{"compound": "gaseous InS", "system": "name: indium monosulfide", "method": "binary-encounter-Bethe (BEB) theory on G0W0 levels//ωB97X-D3(BJ)", "remark": "not checked against measurements", "electron energy at the peak of the ionisation cross section [eV]": 58}
{"compound": "bare α-quartz SiO2(0001), closed by siloxane bridges", "system": "reaction BCl3 → BCl2* + Cl* (dissociative adsorption), 1.44 nm² cell", "method": "HSE06-D3(BJ)//r2SCAN+rVV10 with a CCSD(T) cluster correction", "remark": "r2SCAN+rVV10 missed its lab check on barriers; another bond may react more easily; may be largely strain", "reverse barrier [eV]": 0.44}
{"compound": "adsorbate-free Re(0001) surface", "system": "ordered monolayer of the carboxylic acid C7H6O2 (R-COOH → RCOO* + ½ H2, R = phenyl), coverage 4.36 molecules nm⁻², 2 per surface cell", "method": "optB88-vdW on rev-vdW-DF2 geometries", "remark": "this kind of calculation missed its lab check; such changes were mostly too negative; noisy by about 0.05 eV; a ring has leant over, and binds through its carbons", "overlayer-induced change in work function ΔW [eV]": -1.41}
{"compound": "amorphous InGaZnO4 with 6.9 OH/nm²", "system": "band of the O-H stretch of weakly hydrogen-bonded OH bonded to two Zn (one mode per cell) at the reacting site after the step O-H* + TiCl4 → O-TiCl3* + HCl, cell area 1.2 nm²", "method": "PBEsol", "remark": "not checked against measurements; one small patch, and a learned potential made the glass; the product may have lower forms", "integrated IR absorption intensity per cell, polarised along the surface normal [km/mol]": 30}